r2SCAN run on indium zinc oxide (amorphous, 1 In per 1 Zn), In atom (bonded to 5 O and 1 H; to 6 O without the defect; 2.20 Å from the defect) at an O vacancy holding one H (charge +1; as H on metal; the missing O was bonded to 2 In and 1 Zn; nearest metals In at 2.0 Å, Zn at 2.1 Å, In at 2.2 Å, In at 3.1 Å and Zn at 3.7 Å) (remark: not checked against measurements; a learned potential made the glass; without the cell's charged background, about 0.2 eV higher per unit of positive charge; with the core hole its sign may differ) finished: initial-state chemical shift of the In 1s binding energy from its mean in the defect-free film = -0.09 eV, defect-induced initial-state shift in the In 1s binding energy of the same atom = 0.54 eV
r2SCAN run on amorphous 1:3:2 indium-gallium-zinc oxide, In atom (with a share of the trapped electrons; neighbours O at 2.08, 2.19 and 2.37 Å; nearest metal Ga at 2.71 Å; 2.96 Å from the defect) at an O vacancy holding one H (charge -1; as H on metal; the missing O was bonded to 1 In and 2 Ga; nearest metals Ga at 1.8 Å, Ga at 2.0 Å, Ga at 2.8 Å, In at 3.0 Å and Zn at 3.3 Å) (remark: not checked against measurements; a learned potential made the glass; metals trap two of the electrons, and in HSE06 such forms are almost never as stable as charge +1; includes a lasting rearrangement of the glass; without the cell's charged background, about 0.2 eV higher per unit of positive charge; with the core hole its sign may differ) finished: initial-state chemical shift of the In 1s binding energy from its mean in the defect-free film = 0.29 eV, defect-induced initial-state shift in the In 1s binding energy of the same atom = -0.14 eV
r2SCAN run on indium gallium oxide (amorphous, 2 In per 1 Ga), In atom (neighbours O at 2.09, 2.13, 2.15 and 2.15 Å; H at 1.83 Å; nearest metal Ga at 3.25 Å; 1.83 Å from the defect) at an O vacancy holding one H (charge +1; as H on metal; the missing O was bonded to 2 In and 1 Ga; nearest metals Ga at 1.9 Å, In at 2.0 Å, In at 2.1 Å, Ga at 3.4 Å and In at 3.6 Å) (remark: not checked against measurements; a learned potential made the glass; without the cell's charged background, about 0.2 eV higher per unit of positive charge; with the core hole its sign may differ) finished: initial-state chemical shift of the In 1s binding energy from its mean in the defect-free film = 0.23 eV, defect-induced initial-state shift in the In 1s binding energy of the same atom = 0.55 eV
r2SCAN run on a-In2O3, In atom (bonded to 6 O; 3.40 Å from the defect) at interstitial H (charge -1; as H on metal; nearest metals In at 1.8 Å, In at 2.0 Å, In at 2.2 Å, In at 3.0 Å and In at 3.4 Å) (remark: not checked against measurements; a learned potential made the glass; usually not the lowest form at this charge; includes a lasting rearrangement of the glass; without the cell's charged background, about 0.2 eV higher per unit of positive charge; with the core hole its sign may differ) finished: initial-state chemical shift of the In 1s binding energy from its mean in the defect-free film = -0.26 eV, defect-induced initial-state shift in the In 1s binding energy of the same atom = -0.09 eV
r2SCAN run on indium gallium oxide (amorphous, 3 In per 1 Ga), In atom (bonded to 5 O; 3.13 Å from the defect) at interstitial H (charge -1; as a hydroxyl; nearest metals In at 2.6 Å, In at 2.7 Å, In at 2.8 Å, In at 2.9 Å and In at 3.1 Å) (remark: not checked against measurements; a learned potential made the glass; it may ionize in a larger cell; metals trap two of the electrons, and in HSE06 such forms are almost never as stable as charge +1; without the cell's charged background, about 0.2 eV higher per unit of positive charge; with the core hole its sign may differ) finished: initial-state chemical shift of the In 1s binding energy from its mean in the defect-free film = 0.09 eV, defect-induced initial-state shift in the In 1s binding energy of the same atom = 0.05 eV
r2SCAN run on amorphous In-Ga-Zn oxide (In:Ga:Zn = 2:1:1), In atom (bonded to 5 O; 3.93 Å from the defect) at an O vacancy (charge 0; the missing O was bonded to 1 In, 1 Ga and 1 Zn; nearest metals Ga at 1.5 Å, In at 1.9 Å, Zn at 2.5 Å, Ga at 3.4 Å and Zn at 3.5 Å) (remark: not checked against measurements; a learned potential made the glass; with the core hole its sign may differ) finished: initial-state chemical shift of the In 1s binding energy from its mean in the defect-free film = -0.05 eV, defect-induced initial-state shift in the In 1s binding energy of the same atom = -0.05 eV
r2SCAN run on a-InGaZnO4, In atom (bonded to 5 O; 3.27 Å from the defect) at an O vacancy holding one H (charge -1; as H on metal; the missing O was bonded to 1 In and 3 Zn; nearest metals In at 1.4 Å, Zn at 2.2 Å, Zn at 2.4 Å, Zn at 3.0 Å and In at 3.2 Å) (remark: not checked against measurements; a learned potential made the glass; metals trap two of the electrons, and in HSE06 such forms are almost never as stable as charge +1; includes a lasting rearrangement of the glass; without the cell's charged background, about 0.2 eV higher per unit of positive charge; with the core hole its sign may differ) finished: initial-state chemical shift of the In 1s binding energy from its mean in the defect-free film = 0.30 eV, defect-induced initial-state shift in the In 1s binding energy of the same atom = -0.03 eV
r2SCAN run on amorphous 2:1:2 indium-gallium-zinc oxide, In atom (bonded to 5 O; 2.99 Å from the defect) at interstitial H (charge -1; as H on metal; nearest metals Ga at 1.7 Å, In at 1.9 Å, In at 3.0 Å, Ga at 3.0 Å and In at 3.2 Å) (remark: not checked against measurements; a learned potential made the glass; usually not the lowest form at this charge; without the cell's charged background, about 0.2 eV higher per unit of positive charge; with the core hole its sign may differ) finished: initial-state chemical shift of the In 1s binding energy from its mean in the defect-free film = 0.11 eV, defect-induced initial-state shift in the In 1s binding energy of the same atom = 0.07 eV
r2SCAN run on amorphous 2:2:1 indium-gallium-zinc oxide, In atom (with a share of the trapped electrons; neighbours O at 2.11, 2.19, 2.22 and 2.24 Å; nearest metal In at 2.86 Å; 2.38 Å from the defect) at interstitial H (charge -1; as a hydroxyl; nearest metals Ga at 2.3 Å, In at 2.4 Å, In at 2.4 Å, Zn at 2.5 Å and Ga at 2.5 Å) (remark: not checked against measurements; a learned potential made the glass; it may ionize in a larger cell; metals trap two of the electrons, and in HSE06 such forms are almost never as stable as charge +1; without the cell's charged background, about 0.2 eV higher per unit of positive charge; with the core hole its sign may differ) finished: initial-state chemical shift of the In 1s binding energy from its mean in the defect-free film = -0.02 eV, defect-induced initial-state shift in the In 1s binding energy of the same atom = 0.30 eV
r2SCAN run on amorphous 4:1:1 indium-gallium-zinc oxide, In atom (bonded to 5 O; 2.56 Å from the defect) at interstitial H (charge -1; as H on metal; nearest metals In at 1.9 Å, In at 2.2 Å, In at 2.5 Å, In at 2.6 Å and Zn at 3.2 Å) (remark: not checked against measurements; a learned potential made the glass; usually not the lowest form at this charge; includes a lasting rearrangement of the glass; without the cell's charged background, about 0.2 eV higher per unit of positive charge; with the core hole its sign may differ) finished: initial-state chemical shift of the In 1s binding energy from its mean in the defect-free film = -0.12 eV, defect-induced initial-state shift in the In 1s binding energy of the same atom = 0.00 eV
r2SCAN run on amorphous In-Ga-Zn oxide (In:Ga:Zn = 3:1:2), In atom (bonded to 6 O; 3.69 Å from the defect) at interstitial H (charge -1; as H on metal; nearest metals In at 1.7 Å, In at 3.1 Å, In at 3.3 Å, Ga at 3.6 Å and Zn at 3.7 Å) (remark: not checked against measurements; a learned potential made the glass; usually not the lowest form at this charge; without the cell's charged background, about 0.2 eV higher per unit of positive charge; with the core hole its sign may differ) finished: initial-state chemical shift of the In 1s binding energy from its mean in the defect-free film = -0.36 eV, defect-induced initial-state shift in the In 1s binding energy of the same atom = 0.06 eV
r2SCAN run on amorphous In-Ga-Zn oxide (In:Ga:Zn = 4:2:3), In atom (bonded to 6 O; 3.78 Å from the defect) at interstitial H (charge -1; as H on metal; nearest metals Zn at 1.7 Å, In at 2.0 Å, Ga at 2.5 Å, Zn at 3.0 Å and In at 3.1 Å) (remark: not checked against measurements; a learned potential made the glass; usually not the lowest form at this charge; includes a lasting rearrangement of the glass; without the cell's charged background, about 0.2 eV higher per unit of positive charge; with the core hole its sign may differ) finished: initial-state chemical shift of the In 1s binding energy from its mean in the defect-free film = 0.10 eV, defect-induced initial-state shift in the In 1s binding energy of the same atom = 0.08 eV
r2SCAN run on amorphous In-Zn oxide (In:Zn = 1:3), In atom (bonded to 5 O; to 6 O without the defect; 3.98 Å from the defect) at interstitial H (charge +1; as a hydroxyl; nearest metals Zn at 2.4 Å, Zn at 2.5 Å, Zn at 2.5 Å, Zn at 2.5 Å and In at 2.6 Å) (remark: not checked against measurements; a learned potential made the glass; without the cell's charged background, about 0.2 eV higher per unit of positive charge; with the core hole its sign may differ) finished: initial-state chemical shift of the In 1s binding energy from its mean in the defect-free film = 0.14 eV, defect-induced initial-state shift in the In 1s binding energy of the same atom = 0.08 eV
r2SCAN run on amorphous 3:1:1 indium-gallium-zinc oxide, In atom (bonded to 6 O; 3.68 Å from the defect) at interstitial H (charge -1; as a hydroxyl; nearest metals In at 2.4 Å, In at 2.5 Å, In at 2.9 Å, Ga at 2.9 Å and Ga at 3.3 Å) (remark: not checked against measurements; a learned potential made the glass; metals trap two of the electrons, and in HSE06 such forms are almost never as stable as charge +1; without the cell's charged background, about 0.2 eV higher per unit of positive charge; with the core hole its sign may differ) finished: initial-state chemical shift of the In 1s binding energy from its mean in the defect-free film = -0.59 eV, defect-induced initial-state shift in the In 1s binding energy of the same atom = -0.05 eV
r2SCAN run on amorphous 1:3:6 indium-gallium-zinc oxide, In atom (bonded to 4 O; to 5 O without the defect; 3.82 Å from the defect) at an O vacancy holding one H (charge -1; as H on metal; the missing O was bonded to 1 Ga and 2 Zn; nearest metals Ga at 1.5 Å, Zn at 1.7 Å, Zn at 1.8 Å, Zn at 2.7 Å and Ga at 3.3 Å) (remark: not checked against measurements; a learned potential made the glass; metals trap two of the electrons, and in HSE06 such forms are almost never as stable as charge +1; without the cell's charged background, about 0.2 eV higher per unit of positive charge; with the core hole its sign may differ) finished: initial-state chemical shift of the In 1s binding energy from its mean in the defect-free film = -0.03 eV, defect-induced initial-state shift in the In 1s binding energy of the same atom = -0.32 eV
r2SCAN run on amorphous In-Ga-Zn oxide (In:Ga:Zn = 5:1:6), In atom (bonded to 5 O; 2.96 Å from the defect) at an O vacancy (charge 0; the missing O was bonded to 3 In; nearest metals In at 1.3 Å, In at 2.2 Å, In at 3.0 Å, Zn at 3.3 Å and In at 3.3 Å) (remark: not checked against measurements; a learned potential made the glass; includes a lasting rearrangement of the glass; with the core hole its sign may differ) finished: initial-state chemical shift of the In 1s binding energy from its mean in the defect-free film = 0.01 eV, defect-induced initial-state shift in the In 1s binding energy of the same atom = -0.18 eV
r2SCAN run on indium zinc oxide (amorphous, 2 In per 1 Zn), In atom (bonded to 5 O; to 6 O without the defect; 2.91 Å from the defect) at interstitial H (charge +1; as a hydroxyl; nearest metals Zn at 2.4 Å, In at 2.7 Å, In at 2.7 Å, Zn at 2.8 Å and In at 2.9 Å) (remark: not checked against measurements; a learned potential made the glass; includes a lasting rearrangement of the glass; without the cell's charged background, about 0.2 eV higher per unit of positive charge; with the core hole its sign may differ) finished: initial-state chemical shift of the In 1s binding energy from its mean in the defect-free film = -0.38 eV, defect-induced initial-state shift in the In 1s binding energy of the same atom = 0.07 eV
r2SCAN run on amorphous 5:1:3 indium-gallium-zinc oxide, In atom (bonded to 6 O; 2.72 Å from the defect) at interstitial H (charge -1; as a hydroxyl; nearest metals Zn at 2.4 Å, Zn at 2.4 Å, In at 2.7 Å, In at 2.7 Å and Ga at 2.7 Å) (remark: not checked against measurements; a learned potential made the glass; it may ionize in a larger cell; metals trap two of the electrons, and in HSE06 such forms are almost never as stable as charge +1; without the cell's charged background, about 0.2 eV higher per unit of positive charge; with the core hole its sign may differ) finished: initial-state chemical shift of the In 1s binding energy from its mean in the defect-free film = -0.23 eV, defect-induced initial-state shift in the In 1s binding energy of the same atom = 0.32 eV
r2SCAN run on amorphous In-Ga oxide (In:Ga = 1:1), In atom (bonded to 6 O; 3.78 Å from the defect) at an O vacancy holding two H (charge +2; as one H on metal and a hydroxyl; the missing O was bonded to 1 In and 2 Ga; nearest metals In at 2.0 Å, Ga at 2.2 Å, Ga at 2.2 Å, Ga at 3.2 Å and In at 3.3 Å) (remark: not checked against measurements; a learned potential made the glass; the structure isn't a minimum in HSE06; without the cell's charged background, about 0.2 eV higher per unit of positive charge; with the core hole its sign may differ) finished: initial-state chemical shift of the In 1s binding energy from its mean in the defect-free film = -0.04 eV, defect-induced initial-state shift in the In 1s binding energy of the same atom = 0.14 eV
r2SCAN run on amorphous 2:3:1 indium-gallium-zinc oxide, In atom (bonded to 5 O; 2.88 Å from the defect) at an O vacancy holding two H (charge +2; as one H on metal and a hydroxyl; the missing O was bonded to 2 In, 1 Ga and 1 Zn; nearest metals Ga at 1.8 Å, In at 2.2 Å, Zn at 2.5 Å, In at 2.5 Å and In at 3.6 Å) (remark: not checked against measurements; a learned potential made the glass; without the cell's charged background, about 0.2 eV higher per unit of positive charge; with the core hole its sign may differ) finished: initial-state chemical shift of the In 1s binding energy from its mean in the defect-free film = 0.18 eV, defect-induced initial-state shift in the In 1s binding energy of the same atom = 0.11 eV
r2SCAN run on amorphous In-Zn oxide (In:Zn = 1:2), In atom (neighbours O at 2.09, 2.11, 2.12, 2.18 and 2.24 Å; nearest metal Zn at 2.83 Å), defect-free, quenched sample 1 (remark: not checked against measurements; a learned potential made the glass) finished: initial-state chemical shift of the In 1s binding energy from its mean in the defect-free film = -0.19 eV
r2SCAN run on indium gallium oxide (amorphous, 1 In per 5 Ga), In atom (with a share of the trapped electrons; neighbours O at 2.15, 2.15, 2.28 and 2.35 Å; nearest metal In at 2.94 Å; 2.03 Å from the defect) at an O vacancy (charge 0; the missing O was bonded to 2 In and 2 Ga; nearest metals In at 2.0 Å, In at 2.0 Å, Ga at 2.1 Å, Ga at 2.5 Å and Ga at 3.1 Å) (remark: not checked against measurements; a learned potential made the glass; with the core hole its sign may differ) finished: initial-state chemical shift of the In 1s binding energy from its mean in the defect-free film = 0.23 eV, defect-induced initial-state shift in the In 1s binding energy of the same atom = 0.12 eV
r2SCAN run on amorphous 3:2:1 indium-gallium-zinc oxide, In atom (bonded to 5 O; 2.47 Å from the defect) at interstitial H (charge +1; as a hydroxyl; nearest metals In at 2.5 Å, In at 2.7 Å, In at 2.7 Å, In at 2.9 Å and Ga at 2.9 Å) (remark: not checked against measurements; a learned potential made the glass; without the cell's charged background, about 0.2 eV higher per unit of positive charge; with the core hole its sign may differ) finished: initial-state chemical shift of the In 1s binding energy from its mean in the defect-free film = 0.08 eV, defect-induced initial-state shift in the In 1s binding energy of the same atom = 0.15 eV
r2SCAN run on indium zinc oxide (amorphous, 5 In per 1 Zn), In atom (bonded to 5 O; 2.50 Å from the defect) at interstitial H (charge +1; as a hydroxyl; nearest metals In at 2.5 Å, In at 2.6 Å, In at 2.7 Å, In at 2.9 Å and In at 3.0 Å) (remark: not checked against measurements; a learned potential made the glass; without the cell's charged background, about 0.2 eV higher per unit of positive charge; with the core hole its sign may differ) finished: initial-state chemical shift of the In 1s binding energy from its mean in the defect-free film = -0.06 eV, defect-induced initial-state shift in the In 1s binding energy of the same atom = 0.18 eV